Computed values

r2SCAN+rVV10 gives NbPdTe$_2$ (P2$_1$/c) a Pd 4d PDOS at E$_F$ (states/eV/Pd atom) of 0.18, a Nb 4d PDOS at E$_F$ (states/eV/Nb atom) of 0.84, a Te 5s PDOS at E$_F$ (states/eV/Te atom) of 0.006 and a Te 5p PDOS at E$_F$ (states/eV/Te atom) of 0.16. r2SCAN gives BaAu$_2$Sn$_2$ (I4/mmm) a Ba 5d PDOS at E$_F$ (states/eV/Ba atom) of 0.46, an Au 5d PDOS at E$_F$ (states/eV/Au atom) of 0.094, a Sn 5s PDOS at E$_F$ (states/eV/Sn atom) of 0.048 and a Sn 5p PDOS at E$_F$ (states/eV/Sn atom) of 0.44. r2SCAN predicts that La$_4$RuZn (F$\bar{4}$3m) has a La 5d PDOS at E$_F$ (states/eV/La atom) of 1.07, a La 4f PDOS at E$_F$ (states/eV/La atom) of 0.090, a Ru 4d PDOS at E$_F$ (states/eV/Ru atom) of 0.42 and a Zn 3d PDOS at E$_F$ (states/eV/Zn atom) of 0.012. r2SCAN gives CoRh4ZnGa2 (P4/mmm) a Co 3d PDOS at E$_F$ (states/eV/Co atom) of 0.57, a Rh 4d PDOS at E$_F$ (states/eV/Rh atom) of 0.39, a Zn 3d PDOS at E$_F$ (states/eV/Zn atom) of 0.010, a Ga 4s PDOS at E$_F$ (states/eV/Ga atom) of 0.023 and a Ga 4p PDOS at E$_F$ (states/eV/Ga atom) of 0.10.